Simulation summary

## Ru₂BeGe (Fm-3m, cubic)
DFT-r2SCAN results
mass per unit volume: 9.70 g/cm³
E_hull (compound itself excluded from the hull): 45 meV atom⁻¹
cohesion energy: 5.34 eV per atom
density of states at the Fermi level: 0.71 per eV per atom

## Ga₂TeSe₂ (I4₁md, tetragonal)
DFT-r2SCAN results
mass per unit volume: 4.84 g/cm³
E_hull (compound itself excluded from the hull): -18 meV atom⁻¹
cohesion energy: 3.22 eV per atom

## GeTa₃Te₆ (Pnma, orthorhombic)
r²SCAN+rVV10 results
mass per unit volume: 8.64 g/cm³
E_hull (compound itself excluded from the hull): 0 meV atom⁻¹
cohesion energy: 4.84 eV per atom
density of states at the Fermi level: 0.36 per eV per atom

## CaPd₂Zn₉ (I4₁/amd, tetragonal)
DFT-r2SCAN results
mass per unit volume: 7.37 g/cm³
E_hull (compound itself excluded from the hull): 14 meV atom⁻¹
cohesion energy: 2.31 eV per atom
density of states at the Fermi level: 0.44 per eV per atom

## ordered Mg₀.₅Hg₀.₂₅Zn₀.₂₅S (I-42m, tetragonal)
DFT-r2SCAN results
mass per unit volume: 4.08 g/cm³
E_hull (compound itself excluded from the hull): 28 meV atom⁻¹
cohesion energy: 3.25 eV per atom

## Ba₇PbRu₁₆O₄₈ (P-31m, trigonal)
DFT-r2SCAN results
mass per unit volume: 5.55 g/cm³
E_hull (compound itself excluded from the hull): 3 meV atom⁻¹
cohesion energy: 5.13 eV per atom

## MnFeCo₂P₂ (Pmc2₁, orthorhombic)
DFT-r2SCAN results
mass per unit volume: 7.27 g/cm³
E_hull (compound itself excluded from the hull): 53 meV atom⁻¹
cohesion energy: 4.50 eV per atom
density of states at the Fermi level: 0.19 per eV per atom

## Sr₃Ir (Cmcm, orthorhombic)
optB86b-vdW results
mass per unit volume: 5.42 g/cm³
E_hull (compound itself excluded from the hull): 4 meV atom⁻¹
density of states at the Fermi level: 0.64 per eV per atom

## MgFeGaO₄ (P4₁22, tetragonal)
r²SCAN+U results
mass per unit volume: 4.90 g/cm³
E_hull (compound itself excluded from the hull): 9 meV atom⁻¹

## BaLa2BeO5 (P21/c)
DFT-r2SCAN results
mass per unit volume: 6.60 g/cm³
E_hull (compound itself excluded from the hull): -43 meV atom⁻¹
cohesion energy: 6.48 eV per atom

## Au2O3 (Fdd2)
DFT-r2SCAN results
mass per unit volume: 11.06 g/cm³
E_hull (compound itself excluded from the hull): -40 meV atom⁻¹
cohesion energy: 3.17 eV per atom
measured: density 11.33 g/cm³

## disodium calcium diphosphate (P-1, triclinic)
DFT-r2SCAN results
mass per unit volume: 2.74 g/cm³
E_hull (compound itself excluded from the hull): 1 meV atom⁻¹
cohesion energy: 5.26 eV per atom

## Ag₁₆Al₁₅AsTe₈Se₂₄ (P1, triclinic)
DFT-r2SCAN results
mass per unit volume: 5.07 g/cm³
E_hull (compound itself excluded from the hull): 33 meV atom⁻¹
cohesion energy: 3.44 eV per atom

## LuThIr₄ (F-43m, cubic)
DFT-r2SCAN results
mass per unit volume: 17.90 g/cm³
E_hull (compound itself excluded from the hull): 20 meV atom⁻¹
cohesion energy: 7.32 eV per atom
density of states at the Fermi level: 0.67 per eV per atom

## Hg₁₂Cd₁₁BO₂₄ (C2/m, monoclinic)
DFT-r2SCAN results
mass per unit volume: 9.16 g/cm³
E_hull (compound itself excluded from the hull): 122 meV atom⁻¹
cohesion energy: 2.72 eV per atom
density of states at the Fermi level: 0.05 per eV per atom

## ordered Mg₀.₂₅Hg₀.₇₅S (P-43m, cubic)
DFT-r2SCAN results
mass per unit volume: 6.24 g/cm³
E_hull (compound itself excluded from the hull): 39 meV atom⁻¹
cohesion energy: 2.41 eV per atom

## Ag₈Mg₃Ga₄RhF₂₈ (P1, triclinic)
DFT-r2SCAN results
mass per unit volume: 5.33 g/cm³
E_hull (compound itself excluded from the hull): 23 meV atom⁻¹
cohesion energy: 3.96 eV per atom

## Pd₄AgAu₃ (I4/mmm, tetragonal)
DFT-r2SCAN results
mass per unit volume: 14.48 g/cm³
cohesion energy: 3.79 eV per atom
density of states at the Fermi level: 0.468 per eV per atom

## Mg₃Pd₂₀P₆ (Fm-3m, cubic)
DFT-r2SCAN results
mass per unit volume: 9.13 g/cm³
E_hull (compound itself excluded from the hull): -22 meV atom⁻¹
cohesion energy: 4.31 eV per atom
density of states at the Fermi level: 0.32 per eV per atom

## Zr3AlO (Cmcm)
DFT-r2SCAN results
mass per unit volume: 6.10 g/cm³
E_hull (compound itself excluded from the hull): 3 meV atom⁻¹
cohesion energy: 6.11 eV per atom
density of states at the Fermi level: 0.48 per eV per atom

## lithium borocarbide (P6₃/mmc, hexagonal)
DFT-r2SCAN results
mass per unit volume: 2.17 g/cm³
E_hull (compound itself excluded from the hull): -87 meV atom⁻¹
cohesion energy: 5.58 eV per atom

## monoclinic Ga2S3 (Cc)
DFT-r2SCAN results
mass per unit volume: 3.56 g/cm³
E_hull (compound itself excluded from the hull): -32 meV atom⁻¹
cohesion energy: 3.70 eV per atom
measured: density 3.7 g/cm³ (monoclinic, 298 K), cohesive energy 3.92 eV per atom (heats of formation)

## C15 Laves phase BaPt₂
r²SCAN+rVV10 results
mass per unit volume: 13.98 g/cm³
E_hull (compound itself excluded from the hull): -81 meV atom⁻¹
cohesion energy: 5.69 eV per atom
density of states at the Fermi level: 0.46 per eV per atom

## BaCu6P2 (P4/mmm)
DFT-r2SCAN results
mass per unit volume: 6.69 g/cm³
E_hull (compound itself excluded from the hull): 2 meV atom⁻¹
cohesion energy: 3.95 eV per atom
density of states at the Fermi level: 0.29 per eV per atom

## Ti₂In₃ (P4/m, tetragonal)
DFT-PBEsol results
mass per unit volume: 7.60 g/cm³
E_hull (compound itself excluded from the hull): 36 meV atom⁻¹
density of states at the Fermi level: 0.69 per eV per atom

## TiTaC₂ (R-3m, rhombohedral)
DFT-r2SCAN results
mass per unit volume: 9.86 g/cm³
E_hull (compound itself excluded from the hull): 10 meV atom⁻¹
cohesion energy: 7.84 eV per atom
density of states at the Fermi level: 0.28 per eV per atom

## Zr2RuRh (Fm-3m)
DFT-r2SCAN results
mass per unit volume: 9.18 g/cm³
E_hull (compound itself excluded from the hull): 55 meV atom⁻¹
cohesion energy: 6.52 eV per atom
density of states at the Fermi level: 0.79 per eV per atom

## MnIr₂ (Immm, orthorhombic)
DFT-r2SCAN results
mass per unit volume: 17.60 g/cm³
E_hull (compound itself excluded from the hull): 95 meV atom⁻¹
cohesion energy: 6.04 eV per atom
density of states at the Fermi level: 0.85 per eV per atom

## Ta2W3Mo4 (P-3m1)
DFT-r2SCAN results
mass per unit volume: 14.82 g/cm³
E_hull (compound itself excluded from the hull): -5 meV atom⁻¹
cohesion energy: 7.06 eV per atom
density of states at the Fermi level: 0.41 per eV per atom

## CoGa₁₅Si₁₆O₄₈ (P31m, trigonal)
DFT-r2SCAN results
mass per unit volume: 4.23 g/cm³
E_hull (compound itself excluded from the hull): 95 meV atom⁻¹
cohesion energy: 5.66 eV per atom

## Rb3I2Br (Immm)
r²SCAN+rVV10 results
mass per unit volume: 3.57 g/cm³
E_hull (compound itself excluded from the hull): 8 meV atom⁻¹
cohesion energy: 2.94 eV per atom

## Hf₆Fe₅Ir (Cmmm, orthorhombic)
DFT-r2SCAN results
mass per unit volume: 13.45 g/cm³
E_hull (compound itself excluded from the hull): 54 meV atom⁻¹
cohesion energy: 6.03 eV per atom
density of states at the Fermi level: 0.34 per eV per atom